- bare Ru(0001), (cyclopentadienyl)trimethoxohafnium adsorbed on a full inhibitor layer of (dimethylamino)trimethylsilane (bound by SiMe3(NMe2) → SiC5H14N* + ½ H2; 1.9 per nm²), 1.57 nm² cell: r2SCAN+rVV10 nearest-neighbour distance from the molecule's Hf to inhibitor H 3.34 angstrom, z-position of the precursor Hf relative to the top heavy atom of the undisturbed layer 1.4 angstrom, net molecular charge in the adsorbed state (Bader partitioning) -0.01 e
- amorphous Si3N4 with 4.3 NH2 and 4.3 NH per nm², HfCl4 adsorbed on a full inhibitor layer of pivalic acid (bound by tBuCOOH + NH2* → C5H9O2* + NH3; 3.4 per nm²), 1.16 nm² cell: r2SCAN+rVV10 (remark: one patch of a glass that a learned potential made; the slab has a lower form) nearest-neighbour distance from the molecule's Hf to inhibitor H 3.00 angstrom, z-position of the precursor Hf relative to the top heavy atom of the undisturbed layer 2.2 angstrom, net molecular charge in the adsorbed state (Bader partitioning) 0.00 e
- bare Mo(110), tetrakis(dimethylamido)hafnium adsorbed on a full inhibitor layer of pyridine (bound by pyridine → C5H4N* + ½ H2; 4.6 per nm²), 1.54 nm² cell: r2SCAN+rVV10 nearest-neighbour distance from the molecule's Hf to inhibitor H 3.06 angstrom, z-position of the precursor Hf relative to the top heavy atom of the undisturbed layer 3.4 angstrom, net molecular charge in the adsorbed state (Bader partitioning) 0.02 e
- bare Cu(111), (cyclopentadienyl)tris(dimethylamido)hafnium adsorbed on a full inhibitor layer of methanethiol (bound by MeSH → CH3S* + ½ H2; 6.1 per nm²), 1.48 nm² cell: r2SCAN+rVV10 nearest-neighbour distance from the molecule's Hf to inhibitor H 2.98 angstrom, z-position of the precursor Hf relative to the top heavy atom of the undisturbed layer 3.6 angstrom, net molecular charge in the adsorbed state (Bader partitioning) 0.01 e